DFT results

compound & space group & case & functional & maximum long-time d-shell magnetic moment in the paramagnetic phase [μB] & largest instantaneous d-shell moment m$_{inst}$ [μB] \\
\hline
Ca$_2$Al$_2$O$_5$ & Ima2 & Pd incorporated on the Ca sublattice, site fraction 1/8 & PBEsol+DMFT & 1.690 & 1.765 \\